r²SCAN+rVV10 run on (H₃O)NO₃·2H₂O (P2₁2₁2₁, no. 19) finished: average Bader charge of N = 0.89 e, average Bader charge of H = 0.65 e, average Bader charge of O = -0.91 e
r²SCAN+U run on Mn3Cr4CmO12 (Im-3) finished: average Bader charge of Mn = 1.80 e, average Bader charge of Cr = 1.89 e, Bader partial charge averaged over Cm sites = 2.15 e, average Bader charge of O = -1.26 e
r²SCAN+U+rVV10 run on Cr1 I6 Rb1 V1 (P312, no. 149) finished: average Bader charge of Rb = 0.84 e, average Bader charge of Cr = 1.27 e, average Bader charge of V = 1.24 e, average Bader charge of I = -0.56 e
r2SCAN meta-GGA run on La2 O11 Ti4 (C2/c, no. 15) finished: average Bader charge of La = 2.25 e, average Bader charge of Ti = 2.30 e, average Bader charge of O = -1.25 e